Co3 Ni2 Pt3 [Immm], (1 0 0) slab, film thickness 9.1 Å
functional: GGA-PBEsol
vacuum work function: 5.1 eV

Pd7CuP2 [I4/mmm], (100) surface, 5.8 Å film
functional: LDA
remark: doubtful
electronic density of states near the Fermi level (within about 0.2 eV): 0.398 states/eV per atom

Ge3 S3 Sc2 Te3 [R3m], Mg dopant on a Sc site (3-fold site), substituted fraction x = 1/6
functional: LDA
remark: doubtful: it includes the strain energy of another functional's geometry
substitution energy E_sub: 1.3 eV

Pu1 Zn2 [Fd3̄m], Hf dopant on a Pu site, substituted fraction x = 1/8
functional: HISS
electronic density of states near the Fermi level (within about 0.4 eV): 0.490 states/eV per atom
degree of spin polarisation around EF: 20.09 %
net μ_spin per cell: 39.32 Bohr magnetons
largest single-site spin moment (m_max): 5.364 Bohr magnetons

Bi1 Br6 Hg1 Rb1 [P312], (112̄0) slab, film thickness 3.7 Å
functional: r²SCAN
E_vac − E_VBM: 6.7 eV

tetragonal platinous sulfide, Bi dopant on a Pt site, substituted fraction x = 1/16
functional: SCAN
remark: doubtful: it includes the strain energy of another functional's geometry
substitution energy E_sub: 2.2 eV

NbWV2S8 [Imm2], P substituting for S (site 2 of 4), 1 in 16
functional: rVV10
substitution energy E_sub: 1.3 eV

In2SeS [Pmn21], sheet, 3 layers
functional: LDA
calculated minimum vertical band gap: 0.873 eV

Ge4 Ir3 La2 Mg1 [P4̄m2]
functional: r2SCAN+SOC
electronic density of states near the Fermi level (within about 0.4 eV): 0.540 states/eV per atom

Sr2InGa3O8 [R-3m]
functional: r2SCAN+D3(BJ)-ATM
ε(0): 12

Cd2 Hg1 Te4 Zn1 [P4̄2m], Mn dopant on a Zn site, substituted fraction x = 1/4
functional: r²SCAN
substitution energy E_sub: -0.1 eV

Be1 Ge1 Te4 Tl2 [I4̄2m], (0 0 1) slab, film thickness 16.4 Å
functional: GGA-PBEsol
EA: 4.7 eV